Simulation summary

Crystal & Case & Method & Remark & Solute segregation energy, referenced to an interstitial site in bulk Mo (negative values favour segregation) [eV] \\
\hline
B at the Σ11 (332)[1-10] symmetric tilt grain boundary in bcc Mo & substituting for Mo 0.7 Å from the boundary plane, one solute atom per 0.93 nm² & r²SCAN & this method missed its lab check & -1.48 \\